Simulation summary

With PBEsol, we obtain for a neutral Si-site vacancy in SnGe₂SiO₈ (No. 10) (48 atoms/cell) (remark: doubtful: the moment doesn't fit the electron count, so bands are partly filled on this k-mesh) a total spin magnetic moment of the cell of 3.889 μB and a highest spin magnetic moment among all atomic sites of 0.461 μB.
Calculations on substitutional Te on the P site in CrCoP (No. 62) (1-in-8 replacement) with HSE06 (remark: doubtful) yield a total spin magnetic moment of the cell of 28.46 μB and a highest spin magnetic moment among all atomic sites of 3.184 μB.
With WC, we obtain for substitutional Hf on the Mo site (site 2 of 2) in beta′-MoO₃ (No. 14) (1-in-8 replacement) a total spin magnetic moment of the cell of 2 μB and a highest spin magnetic moment among all atomic sites of 0.642 μB.
With WC, we obtain for substitutional Re on the Ir site in rutile IrO₂ (1-in-8 replacement) (remark: doubtful) a total spin magnetic moment of the cell of 0.253 μB.
With r²SCAN, we obtain for substitutional P on the Se site in AgAl₃As₂Se₂ (No. 115) (1-in-8 replacement) (remark: doubtful) a total spin magnetic moment of the cell of 0.328 μB and a highest spin magnetic moment among all atomic sites of 0.047 μB.
With LDA, we obtain for substitutional W on the Ge site in chalcopyrite ZnGeAs₂ (1-in-10 replacement) a total spin magnetic moment of the cell of 0.005 μB and a highest spin magnetic moment among all atomic sites of 0.003 μB.
Calculations on Sb substituting for Pt in a sheet of HfSnPtS6 (1 in 4) with HSE12 (remark: doubtful) yield a total spin magnetic moment of the cell of 1 μB.
Calculations on a neutral H-site vacancy in CsAsH (No. 12) (54 atoms/cell) with mBEEF yield a total spin magnetic moment of the cell of 1 μB and a highest spin magnetic moment among all atomic sites of 0.234 μB.
With mBJ, we obtain for a neutral Mg-site vacancy in Mg₂FeH₆ (No. 225) (36 atoms/cell) a total spin magnetic moment of the cell of 2 μB and a highest spin magnetic moment among all atomic sites of 0.558 μB.
With r²SCAN+rVV10, we obtain for substitutional Al on the Sn site in In₂SnTeO₈ (No. 65) (1-in-4 replacement) a total spin magnetic moment of the cell of 0.972 μB and a highest spin magnetic moment among all atomic sites of 0.214 μB.
With r²SCAN, we obtain for substitutional Zn on the B site in a sheet of UB₂O₆ (1-in-6 replacement) a total spin magnetic moment of the cell of 1 μB and a highest spin magnetic moment among all atomic sites of 0.312 μB.
Calculations on a neutral Pb antisite on the Br site (next to 3 Pb) in a sheet of CaPb₂Br₆ (27 atoms/cell) with PBEsol yield a total spin magnetic moment of the cell of 1 μB and a highest spin magnetic moment among all atomic sites of 0.307 μB.
Calculations on a neutral Cl-site vacancy (site 2 of 2) in CaInCl₃ (No. 63) (30 atoms/cell) with LDA (remark: doubtful: a missing or small moment may come from starting with too little spin, or none) yield a total spin magnetic moment of the cell of 0.000 μB and a highest spin magnetic moment among all atomic sites of 0.000 μB.
With rMS-RPBEl, we obtain for substitutional Hf on the Y site in Y₃ScO₆ (No. 148) (1-in-12 replacement) a total spin magnetic moment of the cell of 1 μB and a highest spin magnetic moment among all atomic sites of 0.203 μB.
With LDA, we obtain for Bi substituting for Be in zinc-blende BeS (F-43m) (12.5% Bi) (remark: doubtful) a total spin magnetic moment of the cell of 0.000 μB and a highest spin magnetic moment among all atomic sites of 0.000 μB.
Calculations on N substituting for S (site 1 of 6) in HfZrTiS6 (P3m1) (1 in 24) with rVV10 (remark: doubtful) yield a total spin magnetic moment of the cell of 0.319 μB and a highest spin magnetic moment among all atomic sites of 0.042 μB.